Within r²SCAN+U, åkermanite-type Sr2CoSi2O7 (temp. 300 K) is found to have a wavenumber below which vibrational modes carry 50% of the heat current of 49 cm^-1 and a wavenumber below which vibrational modes carry 90% of the heat current of 159 cm^-1.
Within r²SCAN, BaLaSi4N7 (space group P63mc) (temp. 300 K) is found to have a wavenumber below which vibrational modes carry 50% of the heat current of 62 cm^-1 and a wavenumber below which vibrational modes carry 90% of the heat current of 328 cm^-1.
Within r²SCAN+U, CaNiP2O7 (space group P-1) (temp. 600 K) is found to have a wavenumber below which vibrational modes carry 50% of the heat current of 67 cm^-1 and a wavenumber below which vibrational modes carry 90% of the heat current of 283 cm^-1.
Within r²SCAN, Sr3CaMn2O5S2 (space group I-4m2) (at 300 K) is found to have a wavenumber below which vibrational modes carry 50% of the heat current of 66 cm^-1 and a wavenumber below which vibrational modes carry 90% of the heat current of 272 cm^-1.
Within r²SCAN+rVV10, SiNF (space group Pmn21) (temp. 600 K) is found to have a wavenumber below which vibrational modes carry 50% of the heat current of 341 cm^-1 and a wavenumber below which vibrational modes carry 90% of the heat current of 617 cm^-1.
Within r²SCAN+rVV10, Pd2SnO6 (space group C2/m) (at 300 K) is found to have a wavenumber below which vibrational modes carry 50% of the heat current of 108 cm^-1 and a wavenumber below which vibrational modes carry 90% of the heat current of 227 cm^-1.
Sr2CaS3 (space group Immm) (temp. 600 K) was studied in r²SCAN+rVV10, where its wavenumber below which vibrational modes carry 50% of the heat current equals 61 cm^-1 and its wavenumber below which vibrational modes carry 90% of the heat current equals 139 cm^-1.
Sc7BCl12 (space group R3) (at 600 K) was studied in r²SCAN, where its wavenumber below which vibrational modes carry 50% of the heat current equals 45 cm^-1 and its wavenumber below which vibrational modes carry 90% of the heat current equals 100 cm^-1.
Within r²SCAN+rVV10, Cs2PtI6 (space group Fm-3m) (temp. 300 K) is found to have a wavenumber below which vibrational modes carry 50% of the heat current of 19 cm^-1 and a wavenumber below which vibrational modes carry 90% of the heat current of 49 cm^-1.
Mg2TaN3 (space group Cmc21) (temp. 300 K) was studied in r²SCAN, where its wavenumber below which vibrational modes carry 50% of the heat current equals 66 cm^-1 and its wavenumber below which vibrational modes carry 90% of the heat current equals 218 cm^-1.
Within r²SCAN+rVV10, Si2Te (space group Cmcm) (at 600 K) is found to have a wavenumber below which vibrational modes carry 50% of the heat current of 73 cm^-1 and a wavenumber below which vibrational modes carry 90% of the heat current of 208 cm^-1.
RuO2 (space group P42/mnm) (at 300 K) was studied in r²SCAN, where its wavenumber below which vibrational modes carry 50% of the heat current equals 102 cm^-1 and its wavenumber below which vibrational modes carry 90% of the heat current equals 244 cm^-1.